DFT results

With DFT (r2SCAN), we obtain for tetragonal Nb3As (space group P42/n) a shear elastic modulus of 67.9 GPa, an elastic modulus (E) of 182 GPa, a transverse contraction ratio of 0.34, a ρ_calc of 8.46 g/cm^3, a modulus of hydrostatic compression of 192 GPa and a universal anisotropy factor A_U of 0.53. With DFT (r2SCAN), we obtain for monoclinic V3MnFe (space group C2/m) a PDOS(E_F) of vanadium 3d orbitals per eV per atom of V of 0.84, a PDOS(E_F) of manganese 3d orbitals per eV per atom of Mn of 0.53 and a PDOS(E_F) of iron 3d orbitals per eV per atom of Fe of 0.59. With DFT (r2SCAN), we obtain for tetragonal Yb3Ag2 (space group P4/mbm) a mean Bader basin volume V_Bader of Yb of 22.2 Å³ and a mean Bader basin volume V_Bader of Ag of 33.1 Å³. Calculations on tetragonal BaRuInP (space group P4/nmm) with r²SCAN+rVV10 yield a barium 5p occupation number per atom of 6.0, an E_F-referenced center of mass of the occupied Ba 5p partial DOS of -14.07 eV, a ruthenium 4d occupation number per atom of 7.6, an E_F-referenced center of mass of the occupied Ru 4d partial DOS of -2.92 eV, an indium 5s occupation number per atom of 1.3 and an E_F-referenced center of mass of the occupied In 5s partial DOS of -5.32 eV. Calculations on trigonal MgScInCl6 (space group P-31c) with r²SCAN+rVV10 yield a scandium 3d occupation number per atom of 1.5, an indium 5s occupation number per atom of 2.0, a mean energy of the filled indium 5s states measured from the valence band edge of -1.83 eV, an indium 5p occupation number per atom of 0.7, a chlorine 3p occupation number per atom of 5.5 and a mean energy of the filled chlorine 3p states measured from the valence band edge of -3.02 eV. Calculations on reedmergnerite (NaSi3BO8) with DFT (r2SCAN) yield a silicon 3p occupation number per atom of 0.9, a mean energy of the filled silicon 3p states measured from the valence band edge of -5.04 eV, a boron 2p occupation number per atom of 1.0, a mean energy of the filled boron 2p states measured from the valence band edge of -5.51 eV, an oxygen 2p occupation number per atom of 5.1 and a mean energy of the filled oxygen 2p states measured from the valence band edge of -3.11 eV. With r²SCAN+SOC, we obtain for orthorhombic Li2Sr3Si2 (space group Pbcm) a valence-band spin splitting Δ_v of 0.00 meV, a k-linear spin-splitting coefficient of the valence band of 0.00 eV Å, a SOC-induced conduction-band spin splitting of 0.00 meV and a spin-splitting coefficient α_CB of 0.00 eV Å. With DFT (r2SCAN), we obtain for tetragonal Cu2MgAlS4 (space group I-42m) a plasma energy of 1.83 eV, a √⟨v_F²⟩ of 2.33 ×10⁵ m/s, a bulk resistivity × electron mean free path of 37.6 ×10⁻¹⁶ Ω m², a minimum plasma frequency of 1.11 eV, a maximum plasma frequency of 2.10 eV and a resistivity scaling figure of merit ρλ for the best axis of 29.1 ×10⁻¹⁶ Ω m².